{"formula": "bare Cu(111)", "case": "band of the C-H stretch of CH bonded to two C and Cu (4 modes per cell) at the reacting site after the step RuCp2 → Ru(C5H5)* + C5H5*, 0.9 nm² cell", "xc": "r²SCAN+rVV10", "remark": "the product may have lower forms", "average bond length for the stretching mode [angstrom]": 1.084, "longitudinal Cartesian force constant between the bonded atoms [eV/Å²]": 32.8}
{"formula": "GaSb", "sg": "F-43m", "case": "in tension along [111], other stresses relaxed", "xc": "r²SCAN", "elastic strain energy per atom under a tensile strain of 1% [meV per atom]": 0.9, "elastic strain energy per atom under a tensile strain of 2.5% [meV per atom]": 5.6, "elastic strain energy per atom under a tensile strain of 5% [meV per atom]": 21.6, "elastic strain energy per atom under a tensile strain of 7.5% [meV per atom]": 47.0, "elastic strain energy per atom under a tensile strain of 10% [meV per atom]": 79.9, "elastic strain energy per atom under a tensile strain of 12.5% [meV per atom]": 118.5}
{"formula": "(10-10) surface of LaCl3", "case": "reaction La(C2H5)* + Cl* + C2H6(g) → La(C2H5)2* + HCl(g) at a top La atom (originally bonded to 8 Cl), 1.96 nm² cell", "xc": "rev-vdW-DF2//r²SCAN+rVV10", "remark": "not checked against measurements", "reaction energy ΔE for taking up the ligand [eV]": 2.85}
{"formula": "an interstitial N2 molecule in amorphous In-Ga-Zn oxide (In:Ga:Zn = 1:1:2)", "xc": "DD-PBE0", "remark": "a learned potential made the glass; not checked against measurements; a lower hop is often missed; one hop doesn't show how mobile it is", "scatter (one standard deviation) among sites beside voids of the barrier for the easiest single jump of N2 to another position in charge state 0 [eV]": 0.63}
{"formula": "ordered In0.25Al0.75As", "sg": "P-43m", "case": "Re on the In site, an ordered alloy", "xc": "DD-RSH-CAM", "ZPL position for electron capture by a center of charge +1 [eV]": 1.54, "E_rel (e⁻ capture at q = +1) [eV]": 0.09, "free-to-bound emission peak (radiative electron capture, initial q = +1) [eV]": 1.45, "full width at half maximum of the emission band at room temperature for electron capture at charge +1 [eV]": 0.16}
{"formula": "Zn–Se bond cleavage in Zn(OH)(H2O)2-SeH (a cluster model of ZnSe) by HBr in aqueous solution", "case": "3 further explicit waters, etchant at 1 mol/L, its parts already together, a path on which the metal first binds the new group", "xc": "PBE0-D3(BJ)/SMD//B3LYP-D4", "remark": "this method missed its lab check; the change with temperature is unreliable; the metal has fewer neighbors than in many solids, so may react far more easily than its film; the metal may hold too few waters; ωB97M-V's barriers on metals are below measured ones", "log10(k_Eyring/s⁻¹) per bond at 80 °C with 1 mol/L pre-associated etchant": 4.0}
{"formula": "wurtzite Al0.67Sc0.33N(0001) film sandwiched between Ti-terminated TiN(111) electrodes under short-circuit conditions", "case": "8 cation planes thick, ordered alloy with zigzag chains of the rarer cation, rock-salt TiN strained to fit the film, abrupt single-domain model, polarized from bottom to top, with one added N atom in the layer of cation plane 5 from the bottom, one per 55 Å², neutral cell", "xc": "PBEsol on r²SCAN+rVV10 geometries", "remark": "not checked against measurements; the electrode is strained by up to 5.6%", "formation energy of the added N, relative to N2 at 0 K, uncorrected [eV]": 2.32}
{"formula": "m-ZrO2", "case": "O interstitial, net spin 0 μB at charge 0 and 1 μB at charge -1", "xc": "HISS + one-dimensional multiphonon theory with HSE06 coupling", "remark": "a lower electronic state was found; one charge is never the lowest (negative U); one vibration describes it poorly; from an extrapolated curve; such values missed their lab check badly, and real capture can be far faster", "direct multiphonon electron capture cross-section at room temperature, charge state 0 [cm²]": 1.1e-17}
{"formula": "a-SiO2 with 4.1 OH/nm²", "case": "reaction O-H* + O-Ni(acac)* → (O)2Ni* + Hacac (later ligand exchange; following O-H* + Ni(acac)2 → O-Ni(acac)* + Hacac; the grafted Ni is bonded to one O, one OH and one Si of the surface), 1.45 nm² cell", "xc": "r²SCAN+rVV10", "remark": "a structure isn't fully relaxed; one patch of a glass that a learned potential made", "transition-state interatomic distance of the H–O bond made in the reaction [angstrom]": 1.17, "d(O–H) at the TS (bond cleaved) [angstrom]": 1.26, "TS bond length of the shorter of the two Ni–O bonds that are cleaved [angstrom]": 1.81, "transition-state interatomic distance of the Ni–O bond broken in the reaction, larger of two values [angstrom]": 1.86, "lower bound on the magnitude of the imaginary frequency at the transition state [cm⁻¹]": 707}
{"formula": "Ta segregated to the coincidence interface between Cu(111) and C-terminated 3C-SiC(-1-1-1)", "case": "one solute atom per 0.72 nm², matched at 13:9 surface cells, rotated by 13.9°, SiC strained by -1.4% and -1.4%", "xc": "GGA-PBEsol", "remark": "the same calculation in r2SCAN missed its lab check; an idealized interface, with no sites tried inside the SiC", "solute-induced change in the work of separation per solute atom in the Rice-Wang model, solute on the Cu side after fracture (negative = embrittling) [eV]": 1.43}
{"formula": "regular O atom near the interface of SiO2 on 4H-SiC(1-100)", "case": "1.1 Å into the amorphous SiO2 from interface 1, total charge +1, reaction: H in a bond of the channel → H on the interface's O", "xc": "r²SCAN", "remark": "one path at one site in one model; only H's modes are counted; not checked against measurements", "forward-barrier shift from zero-point motion with hydrogen [eV]": -0.116, "zero-point vibrational energy (ZPVE) correction to the forward barrier height, deuterium case [eV]": -0.082, "ΔZPE of the reverse barrier with hydrogen [eV]": -0.148, "zero-point vibrational energy correction to the reverse activation barrier, deuterium isotope [eV]": -0.104, "ΔE_ZPE (reaction, H) [eV]": 0.031, "ZPE(final state) − ZPE(initial state), D isotope [eV]": 0.022}
{"formula": "solid Sc(C8H13O3)3 (C8H13O3 has SMILES CC([O-])=CC(=O)OC(C)(C)C)", "case": "molecular crystal, space group P21/c, 4 formula units per primitive cell, hypothetical packing copied from the Fe analogue", "xc": "rev-vdW-DF2", "average Sc–O bond length [angstrom]": 2.098, "minimum intermolecular C–H distance [angstrom]": 2.56, "nearest H–H distance between neighbouring molecules [angstrom]": 2.07, "minimum intermolecular O–H distance [angstrom]": 2.51}